DFT results

Task: estimate the HSE result for tetragonal FeNi5Zn2C2 (No. 139) (remark: doubtful: the run may have ended in a false, metastable or unconverged electronic or spin state).
Answer: mixing energy relative to Fe3ZnC and Ni3ZnC in the Pm-3m structure 86.52 meV/atom